DFT results

compound; system; method; remark; IIR per cell (E ⊥ surface) [km/mol]
otherwise H-covered Si(110); band of the bend of SiH bonded to three Si (4 modes per cell) beside the reacting site before the step Si2H6(g) → SiH3* + SiH3* (at two bonded surface atoms (bare Ge and bare Ge)), 1.3 nm² cell; rev-vdW-DF2; not checked against measurements; 2.3
α-cristobalite SiO2(101) with 4.9 single silanols per nm²; band of the antisymmetric C-H stretch of CH3 bonded to Si (6 modes per cell) at the reacting site before the step O-SiMe3* + ZnEt2 → O-ZnEt* + SiMe3Et (earlier: SiMe3(NMe2) binds at O-H and loses NMe2 as HNMe2), 1.6 nm² cell; PBEsol; not checked against measurements; 7.7